Compound, Symmetry, Theory, Result
Mn2Pd9Cu, P4/mmm, r2SCAN + SOC, MAE per unit volume -0.46 MJ/m³; magnetic anisotropy energy (MAE) -0.25 meV per magnetic atom
Mn5Fe5Si6, Amm2, r2SCAN + SOC, MAE per unit volume 0.078 MJ/m³; magnetic anisotropy energy (MAE) 0.0094 meV per magnetic atom; anisotropy field 0.13 T; theoretical limit of the magnetic energy product (BH)_max 142 kJ/m³
SrCo2P2N, I4/mmm, r2SCAN + SOC, MAE per unit volume -0.026 MJ/m³; magnetic anisotropy energy (MAE) -0.0064 meV per magnetic atom
Zr3VRu4, P4/mmm, r2SCAN + SOC, MAE per unit volume 0.088 MJ/m³; magnetic anisotropy energy (MAE) 0.072 meV per magnetic atom
SrGeIrO6, P-31c, r2SCAN + SOC, MAE per unit volume 16.9 MJ/m³; magnetic anisotropy energy (MAE) 13 meV per magnetic atom
YCoRh2B, P4/mmm, r2SCAN + SOC, MAE per unit volume 0.32 MJ/m³; magnetic anisotropy energy (MAE) 0.14 meV per magnetic atom
Zr2Fe5B4, Fmmm, r2SCAN + SOC, MAE per unit volume 0.79 MJ/m³; magnetic anisotropy energy (MAE) 0.12 meV per magnetic atom; anisotropy field 4.9 T; magnetic hardness parameter κ 2.46; theoretical limit of the magnetic energy product (BH)_max 33 kJ/m³
CoPt4, I4/mmm, r2SCAN + SOC, MAE per unit volume -0.25 MJ/m³; magnetic anisotropy energy (MAE) -0.11 meV per magnetic atom
Hf2CoAl3, P63/mmc, r2SCAN + SOC, MAE per unit volume -1.03 MJ/m³; magnetic anisotropy energy (MAE) -0.62 meV per magnetic atom
NiTi3S6, R-3, r2SCAN + SOC, MAE per unit volume 0.0094 MJ/m³; magnetic anisotropy energy (MAE) 0.010 meV per magnetic atom
GdPtSbO6, P312, r2SCAN + SOC, MAE per unit volume -0.098 MJ/m³; magnetic anisotropy energy (MAE) -0.072 meV per magnetic atom
LaCoRhSn2, P4/nmm, r2SCAN + SOC, MAE per unit volume -0.57 MJ/m³; magnetic anisotropy energy (MAE) -0.38 meV per magnetic atom
BiCr(PO4)2, P-3m1, r2SCAN + SOC, MAE per unit volume -0.067 MJ/m³; magnetic anisotropy energy (MAE) -0.062 meV per magnetic atom
V2FeB2, Immm, r2SCAN + SOC, MAE per unit volume 0.090 MJ/m³; magnetic anisotropy energy (MAE) 0.026 meV per magnetic atom; anisotropy field 0.46 T; magnetic hardness parameter κ 0.69; theoretical limit of the magnetic energy product (BH)_max 48 kJ/m³
CaMnRhGe2, I-4m2, r2SCAN + SOC, MAE per unit volume 0.22 MJ/m³; magnetic anisotropy energy (MAE) 0.12 meV per magnetic atom
Ni6PtSb, P-6m2, r2SCAN + SOC, MAE per unit volume -4.49 MJ/m³; magnetic anisotropy energy (MAE) -0.39 meV per magnetic atom
Y2CoGaC, P4/mmm, r2SCAN + SOC, MAE per unit volume 0.49 MJ/m³; magnetic anisotropy energy (MAE) 0.28 meV per magnetic atom
V3Te4, C2/m, r2SCAN + SOC, MAE per unit volume 1.06 MJ/m³; magnetic anisotropy energy (MAE) 0.38 meV per magnetic atom; anisotropy field 5.6 T; magnetic hardness parameter κ 2.43; theoretical limit of the magnetic energy product (BH)_max 45 kJ/m³
Zr2FeZn, P4/mmm, r2SCAN + SOC, MAE per unit volume 0.10 MJ/m³; magnetic anisotropy energy (MAE) 0.045 meV per magnetic atom
Ca2MgRhO6, C2/m, r2SCAN + SOC, MAE per unit volume 0.36 MJ/m³; magnetic anisotropy energy (MAE) 0.26 meV per magnetic atom
Ni3Rh4Si, I4/mmm, r2SCAN + SOC, MAE per unit volume 0.15 MJ/m³; magnetic anisotropy energy (MAE) 0.030 meV per magnetic atom; anisotropy field 1.5 T; magnetic hardness parameter κ 1.71; theoretical limit of the magnetic energy product (BH)_max 12 kJ/m³
NiPd4Al, Cmmm, r2SCAN + SOC, MAE per unit volume 0.17 MJ/m³; magnetic anisotropy energy (MAE) 0.086 meV per magnetic atom
MnNi6Al, P4/mmm, r2SCAN + SOC, MAE per unit volume -0.13 MJ/m³; magnetic anisotropy energy (MAE) -0.012 meV per magnetic atom
MoCr2Ir5, Fmm2, r2SCAN + SOC, MAE per unit volume 0.20 MJ/m³; magnetic anisotropy energy (MAE) 0.071 meV per magnetic atom